Calculations on YCoGa5 (P4/mmm) with r2SCAN yield a bandwidth of hyperbolic dispersion of 0.00 eV, a metric chroma (C*) of 6, a L* of 79, a CIELAB a* of -1, a CIE 1976 colour parameter b* of -6 and a plasma energy (minimum over polarisation directions) of 3.64 eV.

With r2SCAN, we obtain for PdCaP (P6₃/mmc) a formation enthalpy of -1.12 eV/atom.

Calculations on Tl₂K₃Cl₅ (P4/mmm) with r2SCAN+rVV10 yield a formation enthalpy of -1.84 eV/atom.

With the Bethe-Salpeter equation (on r2SCAN's bands), we obtain for MgRbSF (P6₃mc) a Bethe-Salpeter binding energy Eb of the first singlet exciton of 0.620 eV, a first bright exciton energy above S1 of 0.000 meV, a splitting between the lowest singlet and the first non-dark singlet of 0.000 meV, a total oscillator strength density of the lowest-lying bright exciton of 4.16 per nm³, a lowest bright exciton oscillator strength for optimally polarised light of 6.2 per nm³ and a singlet–triplet exchange splitting of the lowest exciton of 105.8 meV.

Calculations on Al₂Rh₂Ba (I4/mmm) with PBE yield a net magnetization of 0.00 μB/atom.

Calculations on Ra2Mo3As3 (P-6m2) with r2SCAN+rVV10 yield a mean atomic volume of 25.1 A^3/atom.

With r2SCAN, we obtain for ErPO₄ (Cmcm) a density of 6.18 g cm⁻³ and a signed distance to the hull of all other phases (positive above) of 33 meV/atom.

With r2SCAN, averaged at 300 K, we obtain for Pb₂Li₄Si₃O₁₂ (R-3c) an average effective mass of holes of 3.33 m_0.

Calculations on alpha-PbO2-type CaCl₂ with HSE06 yield a formation enthalpy of -2.58 eV/atom. As measured, CaCl2 (Pnnm) has a formation enthalpy of -786 kJ/mol (298 K).

With r2SCAN+rVV10, we obtain for GeAs (I4mm) a formation enthalpy of 0.06 eV/atom.

Calculations on MgBCH (Pca2₁) with r2SCAN yield a mean atomic volume of 9.6 A^3/atom.

With phonons alone in r2SCAN, at 300 K, we obtain for ZrP (R3m) an electron MFP at 300 K from r²SCAN of 13.0 nm.

Calculations on Hg₂MgTeO₆ (R-3) (temperature: 300) with Boltzmann equation in PET-MAD, on a structure that the potential relaxed and DFT didn't yield an average lattice thermal conductivity at 300 K from the Boltzmann transport equation with a machine-learned potential of 3.55 W/mK, a lattice thermal conductivity along the most conductive direction at 300 K from the Boltzmann transport equation with a machine-learned potential of 3.75 W/mK, a MLIP-BTE phonon thermal conductivity at 300 K, minimised over all directions of 3.15 W/mK, a lattice thermal conductivity anisotropy ratio κ_max/κ_min at 300 K (BTE, machine-learned potential) of 1.19, a MLIP-BTE average κ_lat at 300 K with no isotope scattering of 3.59 W/mK and an average phonon linewidth as a percentage of frequency at 300 K from a BTE calculation with a machine learning potential (MLP) of 2.7 %.

With r2SCAN+rVV10, we obtain for AgGeI₃ (P6₃22) a mean atomic volume of 32.6 A^3/atom.

Calculations on AgBaO₂ (Ama2) with r2SCAN yield a net magnetization of 0.00 μB/atom.

Calculations on LaYTe (I4/mmm) with isotropic Eliashberg theory in PBEsol yield an isotropic Migdal–Eliashberg critical temperature of 5.6 K.

Calculations on NaGeBO₄ (R3c) with r2SCAN+rVV10 yield a static relative permittivity of 6.4.

Calculations on VScB₄ (P6/mmm) with r2SCAN yield a resistivity ρ at 300 K of 10.9 μΩ cm.

Calculations on BiTlTe₂ (R-3m) with r2SCAN, averaged at 300 K yield an average effective mass of holes of 0.18 m_0.

Calculations on Au₂Mg₂Ba₃Te₂ (R-3m) (wavelength: 450, thickness: 10) with r2SCAN+rVV10, from the optical spectrum yield a plasma frequency ωp of the free electrons of 2.29 eV.

With r2SCAN, we obtain for InAu₂Li₄Ge (P-4m2) a density of 7.99 g cm⁻³, a signed distance to the hull of all other phases (positive above) of -2 meV/atom, an E_coh per atom of 2.94 eV/atom and a density of states at the Fermi level of 0.25 per eV per atom.

With HSE06, we obtain for Ba4O3(O2) (I4mm) a calculated energy band gap of 3.37 eV.

Calculations on LiNaO₂ (P6₃/mmc) with HSE06 yield a calculated energy band gap of 3.71 eV.

With HSE06, we obtain for ZnCdMgP₂ (P3m1) a calculated smallest direct band-gap energy Eg,dir of 1.69 eV.